C₁₀H₁₂Br₄CoN₂ (P1̄) by r2SCAN+rVV10 → field gradient Vzz (Co) -0.75 ×10²¹ V/m², field gradient's asymmetry (Co) 0.60, quadrupole coupling size (Co) 7.61 MHz, highest NQR line (Co) 1.57 MHz
BaIrIn3 (I4mm) by DFT-r2SCAN → absorption of a small sphere in water (400 to 700 nm) 25 μm²/μm³, absorption of a small sphere in water (700 to 1350 nm) 5.4 μm²/μm³
Ca₅Y (P2/m) by DFT-r2SCAN → mean Bader basin volume (Ca) 29.6 Å³, mean Bader basin volume (Y) 89.5 Å³
K₆VP₄ (P6₃mc) by r2SCAN+rVV10 → mean Bader charge (K) 0.75 e, mean Bader charge (V) 1.28 e, mean Bader charge (P) -1.45 e
CsUO₃ (Pm3̄m) by r2SCAN+U → energy above hull 0.0 meV/atom, density 8.22 g/cm³
VIr3 (Pmmn) by DFT-r2SCAN → reflectance (450 nm) 68 %, reflectance (550 nm) 66 %, reflectance (633 nm) 64 %, reflectance (650 nm) 64 %
Ni2PtAu (P4/nmm) by DFT-r2SCAN → reflectance (450 nm) 60 %, reflectance (550 nm) 65 %, reflectance (633 nm) 69 %, reflectance (650 nm) 70 %
CaPb₄Te₅ (I4/mmm) by r2SCAN+rVV10 shifted to the HSE06 gap → refractive index at long wavelengths 4.19, electronic permittivity 17.5, refractive index at 589 nm 6.80, birefringence at long wavelengths 0.319, birefringence at 589 nm 1.145, onset of direct absorption at 1 per μm 1.50 eV
Rb₂Ga₂As₂O₇ (P3̄m1) by r2SCAN+SOC → valence spin splitting 0.00 meV, valence spin splitting coefficient α 0.00 eV Å, conduction spin splitting 0.00 meV, conduction spin splitting coefficient α 0.00 eV Å
Sr2In3Ge (Pmm2) by DFT-r2SCAN → interband ε2 (0.5 eV) 19, interband ε2 (0.75 eV) 12, interband ε2 (1 eV) 12, interband ε2 (1.25 eV) 9.1, interband ε2 (1.5 eV) 11, interband ε2 (2 eV) 23
Pd₈SbTe₂ (C2/m) by DFT-r2SCAN → colour CIELAB (L*) 79, colour CIELAB (a*) -1, colour CIELAB (b*) 7, colour CIELAB (C*) 7
Rh₂PtInB (P4/mmm) by DFT-r2SCAN → plasma frequency 1.65 eV, rms Fermi velocity 3.89 ×10⁵ m/s, resistivity times mean free path 70.9 ×10⁻¹⁶ Ω m², lowest plasma frequency 1.45 eV, highest plasma frequency 1.74 eV, resistivity times mean free path along best axis 62.2 ×10⁻¹⁶ Ω m²